{"formula": "GaAlSTeSe", "sg": "P1", "xc": "r2SCAN+D3(BJ)", "remark": "doubtful: it includes the strain energy of another functional's geometry", "energy relative to the P1 order with 71% unlike pairs [meV/atom]": 9.294}
{"formula": "Ag₂SnGeSi₂P₆", "sg": "P1", "case": "P1 order with 43% unlike pairs", "xc": "DFT (LDA)", "remark": "doubtful: it includes the strain energy of another functional's geometry", "energy relative to the P1 order with 71% unlike pairs [meV/atom]": -0.648}